First-principles data

MACE-MPA-0 (machine-learned potential) gives Ga₂Ni₄Y₂Sr in C2/m an enthalpy of formation of -0.49 eV per atom.
r2SCAN predicts that Ir₂UGe₂ in I4/mmm (remark: not the ground state) has a density of states within about 0.4 eV of the Fermi energy of 0.587 states/eV per atom, a spin polarization near the Fermi level of 36.15 % and a largest local spin magnetic moment μ_spin of 2.362 μB.
r2SCAN predicts that a (100) slab of FeLaSi₃ in I4mm (8.3 Å thick) (remark: doubtful: the cells may be in different spin or electronic states, so their differences needn't come from the stated change) has a surface energy of 1.36 J m⁻².
r2SCAN predicts that a Cu_Ni center (4-fold site) in Ni₃PtSr₂Ge₄ in C222 (1 in every 9 substituted) has a substitution energy of 0.25 eV.
r2SCAN gives a neutral Ga-on-Y antisite in YGa3 in Pm-3m (32-atom cell) (remark: doubtful) a density of states within about 0.4 eV of the Fermi energy of 0.354 states/eV per atom.
WC predicts that a neutral Ge_Si center (site 2 of 5) in Ge₂Si₅C in P3m1 (32-site supercell) has a density of states within about 0.4 eV of the Fermi energy of 0.092 states/eV per atom.
HSE06 predicts that a Hg_Au center in a sheet of Au₂SnF₈ (1 in every 6 substituted) has a calculated energy gap between occupied and unoccupied states of 2.002 eV, a total magnetic moment per cell of 1 μB and a largest local spin magnetic moment μ_spin of 0.540 μB.
HSE06+D3(BJ) gives a neutral Zrᵢ center in VZrAt₆ in P3̄1m (24-site supercell) (remark: doubtful) a calculated widest DOS gap near the Fermi level EF of 0.821 eV.
HLE17 gives a Nb_Ta center in Ru₅Ta₂As in Pbam (1 in every 8 substituted) a density of states within about 0.4 eV of the Fermi energy of 0.532 states/eV per atom.
PBEsol gives Sr₃BaS₂H₄ in Cm a longitudinal wave velocity of the polycrystalline aggregate of 4.601 km/s, an aggregate shear-wave velocity VS of 2.659 km/s and a Debye temperature from elastic constants of 315.9 K.
HSE06 predicts that a neutral v_Ga center (site 3 of 3) in Ga₄Ni₃IrY₂ in P4̄m2 (30-site supercell) has a density of states within about 0.4 eV of the Fermi energy of 0.459 states/eV per atom.
PBEsol predicts that a Sn_As center in In₇As₂Sb₅ in C2/m (1 in every 6 substituted) (remark: doubtful: it relaxed to a cell whose proportions differ from the given one's by over 8%) has a density of states within about 0.4 eV of the Fermi energy of 0.535 states/eV per atom.
PBEsol predicts that Co7Cu in Imm2 has a net magnetic moment μ of 1.40 Bohr magnetons per atom.
r2SCAN gives a (0001) slab of Al₃Co in P6₃/mmc (3.7 Å thick) a vacuum work function of 3.94 eV.
MACE-MPA-0+D3(BJ) (machine-learned potential) predicts that Ga₃InZn₄Mg₂O₁₂ in Pm has a V/N of 11.8 Å³ per atom.
MACE-MPA-0 (machine-learned potential) predicts that PdTi₂N in R3̄m has a bulk elastic modulus of 152 GPa.
PBEsol predicts that CrIr5 in P-62m has an enthalpy of formation of -0.11 eV per atom.
PBEsol+DMFT gives a (001) thin film of NiScMg (roughly 8 angstroms thick, using the ordered phase's crystallographic axes, outermost magnesium atoms replaced by zinc) a largest persistent d-electron local moment in the paramagnet of 0.050 μB, a largest instantaneous d-electron local moment of 0.995 μB and a quasiparticle mass enhancement 1/Z of 1.061.
GFN1-xTB (tight binding) gives O substituting for C in Si5C in P-6m2 (16.7% O) a density of states within about 0.4 eV of the Fermi energy of 0.191 states/eV per atom.
HSE06 predicts that a (101̄0) thin film of SnHgCa (t ≈ 8 Å, outermost Hg atoms replaced with Au) (remark: doubtful) has a vacuum work function of 4.52 eV.
vdW-DF2 gives ZnAu₂PtSc₄ in R3̄m (remark: doubtful: it includes the strain energy of another functional's geometry) an enthalpy of formation of -0.81 eV per atom.
LDA+U predicts that Np₂SO in P4/mmm has a net magnetic moment μ of 2.17 Bohr magnetons per atom.
r2SCAN gives C14 Laves phase V₂Ta an enthalpy of formation of -0.14 eV per atom.
r2SCAN predicts that a (100) slab of Rh₂YB₂C in I4/mmm (3.7 Å thick) has a nearest-neighbor distance averaged over all atoms of 1.832 Å, a z_max − z_min of the slab's atomic positions of 1.923 Å and a shortest interatomic distance of 1.478 Å.
LDA predicts that a (112̄0) slab of CdMgSSe in P3m1 (10.4 Å thick) (remark: doubtful: it includes the strain energy of another functional's geometry) has a surface energy of 0.50 J m⁻².
r2SCAN predicts that the (11-20) surface of hexagonal perovskite RbCoCl3 in P63/mmc (10.4 Å film) (remark: doubtful: the run may have ended in a false, metastable or unconverged electronic or spin state) has an ionisation energy of 5.67 eV.
r2SCAN gives ScPt2Zn in I-4m2 a unit cell dimension a of 3.832 Å and a cell length c of 8.589 Å.
HSE06 predicts that a (112̄0) thin film of La₂SbSe (approximately 9 Å thick, {110} in cubic notation) has a density of states within about 0.2 eV of the Fermi energy of 0.389 states/eV per atom.
LDA gives a (100) slab of LuB₂C in Pbam (13.3 Å thick) a vacuum work function of 3.64 eV.
r2SCAN+SOC predicts that a (010) slab of CuAu₄Pd₃ in C2/m (4.0 Å thick) has a calculated band gap Eg of 0.00 eV.
HSE06+BSE gives a (001) slab of GeSi₃ in Pmmn (5.5 Å slab, dangling bonds saturated with H) a binding energy of the lowest Q = 0 exciton of 0.658 eV and a lowest dipole-allowed exciton energy of 2.097 eV.
PBEsol predicts that a Cu_Mg center (12-fold site) in In₂ZnMg₆ in P6̄2m (1 in every 18 substituted) has a substitution energy of 0.46 eV.